Computed values

Sc3Cu4Ge4 [Immm, no. 71]
functional: DFT-r2SCAN
mean interband contribution to Im ε between 800 and 2500 nm: 20.6
⟨σ_abs⟩/V over the 700–1350 nm band for a small sphere in H₂O: 4.9 μm² per μm³
⟨σ_abs⟩/V over the 400–700 nm band for a small sphere in H₂O: 11.3 μm² per μm³

SrInBi [P4/nmm, no. 129]
functional: DFT-r2SCAN
mean interband contribution to Im ε between 800 and 2500 nm: 24.1
⟨σ_abs⟩/V over the 700–1350 nm band for a small sphere in H₂O: 5.33 μm² per μm³
⟨σ_abs⟩/V over the 400–700 nm band for a small sphere in H₂O: 12.5 μm² per μm³

Sr2Pt3Si5 [Ibam, no. 72]
functional: DFT-r2SCAN
mean interband contribution to Im ε between 800 and 2500 nm: 38.1
⟨σ_abs⟩/V over the 700–1350 nm band for a small sphere in H₂O: 6.6 μm² per μm³
⟨σ_abs⟩/V over the 400–700 nm band for a small sphere in H₂O: 19.6 μm² per μm³

Y12Co6Bi [Im-3, no. 204]
functional: DFT-r2SCAN
mean interband contribution to Im ε between 800 and 2500 nm: 29.3
⟨σ_abs⟩/V over the 700–1350 nm band for a small sphere in H₂O: 4.8 μm² per μm³
⟨σ_abs⟩/V over the 400–700 nm band for a small sphere in H₂O: 13.7 μm² per μm³

La4Cu2O [I4/mmm, no. 139]
functional: DFT-r2SCAN
mean interband contribution to Im ε between 800 and 2500 nm: 28.1
⟨σ_abs⟩/V over the 700–1350 nm band for a small sphere in H₂O: 6.4 μm² per μm³
⟨σ_abs⟩/V over the 400–700 nm band for a small sphere in H₂O: 23.4 μm² per μm³

Y4Co3Ga16 [P4/mmm, no. 123]
functional: DFT-r2SCAN
mean interband contribution to Im ε between 800 and 2500 nm: 36.2
⟨σ_abs⟩/V over the 700–1350 nm band for a small sphere in H₂O: 3.25 μm² per μm³
⟨σ_abs⟩/V over the 400–700 nm band for a small sphere in H₂O: 9.5 μm² per μm³

Dy6Ni2Pb [Immm, no. 71]
functional: DFT-r2SCAN
mean interband contribution to Im ε between 800 and 2500 nm: 37.9
⟨σ_abs⟩/V over the 700–1350 nm band for a small sphere in H₂O: 5.6 μm² per μm³
⟨σ_abs⟩/V over the 400–700 nm band for a small sphere in H₂O: 17.0 μm² per μm³

Sr4Nb25O40 [P2/m]
functional: DFT-r2SCAN
mean interband contribution to Im ε between 800 and 2500 nm: 7.2
⟨σ_abs⟩/V over the 700–1350 nm band for a small sphere in H₂O: 5.8 μm² per μm³
⟨σ_abs⟩/V over the 400–700 nm band for a small sphere in H₂O: 17.4 μm² per μm³